compound; symmetry; case; theory; magnetic moment of Cd (at the transition state) [μB]; relaxation volume (at the transition state) [Å³]; shortest Cd-Si distance (at the transition state) [Å]; shortest Cd-Ti distance (at the transition state) [Å]
TiSi2; Fddd; Cd migration by the interstitial mechanism, axes a < b < c; r2SCAN; 0; 30.7; 2.35; 2.61